DFT results

| Crystal | Case | Theory | Remark | Result |
|---|---|---|---|---|
| atomic I adsorbed on Mo/N-terminated β-Mo2N(001) | - | rev-vdW-DF2 | this method missed its lab check | E<sub>ad</sub> (negative = bound) -3.82 eV; formation energy ΔE<sub>f</sub> with respect to gaseous HI and H<sub>2</sub> -2.70 eV |
| AlMe2Cl adsorbed on fluorinated hexagonal La2O3(0001), with 15.0 F per nm² | coverage 0.83 per nm², intact | HSE06-D3//r2SCAN+rVV10 | not checked against measurements; one of several forms of this termination; counts from the monomer, though the vapour can be largely dimers; the surface is metastable, as it has a lower form | energy of adsorption, negative when adsorption is favorable -1.84 eV |
| pyridine adsorbed on amorphous HfO2 with 6.7 F per nm² | coverage 0.84 per nm², intact | RPA@PBEsol//r2SCAN+rVV10 | not checked against measurements; one small patch, and a learned potential made the glass; the surface is metastable, as it has a lower form | energy of adsorption, negative when adsorption is favorable -1.54 eV |
| WF<sub>6</sub> on clean InP(110) | coverage 0.68 per nm², intact | HSE06-D3//r2SCAN+rVV10 | the same calculation in r2SCAN+rVV10 missed its lab check | energy of adsorption, negative when adsorption is favorable -0.86 eV |
| SiCl<sub>3</sub>CH<sub>3</sub> adsorbed on the Si-terminated CoSi<sub>2</sub>(111) surface | - | RPBE//rev-vdW-DF2 | the same calculation in rev-vdW-DF2 missed its lab check | E<sub>ad</sub> (negative = bound) 0.21 eV; formation energy referenced to gas-phase CH<sub>4</sub>, SiH<sub>4</sub>, HCl and H<sub>2</sub> -1.75 eV |
| HN(CH<sub>3</sub>)<sub>2</sub> on the Si/Ti-terminated C54 TiSi<sub>2</sub>(131) surface (a < b < c setting) | - | optB88-vdW//rev-vdW-DF2 | the same calculation in rev-vdW-DF2 missed its lab check | E<sub>ad</sub> (negative = bound) -1.75 eV; formation energy w.r.t. CH<sub>4</sub>(g) + NH<sub>3</sub>(g) + H<sub>2</sub>(g) 0.13 eV |
| PhSH adsorbed on amorphous Si3N4 with 4.3 NH2 and 4.3 NH per nm² | coverage 0.86 per nm², intact | RPBE-D3//r2SCAN+rVV10 | not checked against measurements; one small patch, and a learned potential made the glass; the surface is metastable, as it has a lower form | energy of adsorption, negative when adsorption is favorable -0.84 eV |
| cyclo[CH<sub>2</sub>CH<sub>2</sub>CH<sub>2</sub>CH<sub>2</sub>CHCH]* on Pt(111) | - | optB88-vdW//rev-vdW-DF2 | the same calculation in rev-vdW-DF2 missed its lab check | E<sub>ad</sub> (negative = bound) -1.52 eV; formation energy ΔE<sub>f</sub> with respect to gaseous CH<sub>4</sub> and H<sub>2</sub> 3.70 eV |
| CHF<sub>3</sub> adsorbed on bare α-quartz SiO<sub>2</sub>(0001) with siloxane-bridge termination | coverage 0.70 per nm², intact | rev-vdW-DF2//r2SCAN+rVV10 | not checked against measurements | energy of adsorption, negative when adsorption is favorable -0.21 eV |
| 1,3-dimethylimidazol-2-ylidene adsorbed on Mo(110), with half a layer of O in threefold hollows (2×1) | coverage 0.89 per nm², intact | r2SCAN+rVV10 | not checked against measurements | energy of adsorption, negative when adsorption is favorable -1.94 eV |
| AlMe3 adsorbed on hydroxylated α-Al2O3(0001), with 5.1 terminal OH and 5.1 bridging OH per nm² | coverage 0.73 per nm², intact | HSE06-D3//r2SCAN+rVV10 | not checked against measurements; counts from the monomer, though the vapour can be largely dimers | energy of adsorption, negative when adsorption is favorable -1.47 eV |
| AlCpCl2 adsorbed on Al-terminated θ-CuAl2(001) | - | rev-vdW-DF2 | this method missed its lab check | E<sub>ad</sub> (negative = bound) -1.75 eV; formation energy w.r.t. Al(s) + CH<sub>4</sub>(g) + HCl(g) + H<sub>2</sub>(g) 1.91 eV |